Computed values

Task: estimate the r2SCAN+rVV10 result for the reaction Cl* + H* → HCl(g) (recombinative desorption) at the two atoms of one dimer (Ge-Cl and Ge-H) on otherwise Cl-terminated Si(001)-(2×1) (surface cell area 2.36 nm²) (remark: this method missed its lab check on barriers).
Answer: E$_{act}$ 1.73 eV, barrier for the back reaction of the adsorbed products 0.08 eV and overall reaction barrier, maximum energy rise from any state to a subsequent state, including product desorption 2.11 eV

Task: estimate the r2SCAN ΔSCF on r2SCAN+rVV10 geometries result for a surface Ti atom (bonded to 7 Si, and to Cl and Al of the adsorbate; 0.1 Å above the adsorbate-free surface's top heavy atom) beside reacted AlCl3 (inserted into a surface bond) on bare C54-phase TiSi$_{2}$(001) (adsorbate coverage of 0.64 per nm²) (remark: its lab check passed, but had no case like this; the thin slab distorts; the surface is metastable, as it has a lower form; other products may be lower).
Answer: Ti 2p3/2 binding energy shift relative to the substrate peak 0.63 eV, Ti 2p3/2 XPS shift due to initial-state effects, measured from the substrate's own peak 0.95 eV and relaxation contribution to the Ti 2p3/2 chemical shift with respect to the substrate peak -0.32 eV

Task: estimate the r2SCAN+rVV10 result for the reaction O-H* + HfCl4 → O-HfCl3* + HCl at a full inhibitor layer of butanethiol (bound by BuSH + OH* → C4H9S* + H2O; 5.7 per nm²), less one molecule per cell, on wurtzite CoO(0001) with 5.7 bridging OH per nm² (a model of native cobalt oxide) (1.40 nm² surface unit cell) (remark: not checked against measurements; from a constrained structure, not a true saddle; the top may be a constrained point on the way into the layer).
Answer: apparent activation energy relative to the separated reactants 0.12 eV and shift of the transition-state energy by the inhibitor, inhibited less uninhibited surface, each at its best site 2.63 eV

Q: What does PBEsol ΔSCF on r2SCAN geometries give for a Hf atom (bonded to 6 O at 2.04 to 2.31 Å; 2.7 Å into the monoclinic HfO2(010) from the electrode's outer plane) in a stack of monoclinic HfO2(010) between Mo(110) electrodes with 5.6 more O per nm² (remark: atoms' shifts narrowly missed their lab check; one small model of the interface; a final state screened by an electron from the metal, up to 1 eV under the poorly screened one; the shift's zero is unsure by a few tenths of an eV; the frozen core made Hf's shifts 21% too large in test molecules)?
A: The Hf 4f BE shift (reference: mean peak position in monoclinic HfO$_{2}$(010), 3–5.5 Å from the metal) is -0.61 eV, the Hf 4f core-level shift in the initial-state approximation, relative to the average for atoms 3 to 5.5 Å from the metal in monoclinic HfO$_{2}$(010) is -0.08 eV and the contribution of final-state effects to the hafnium 4f core-level shift, measured from the mean line of atoms lying 3 to 5.5 Å from the metal in monoclinic HfO$_{2}$(010) is -0.53 eV.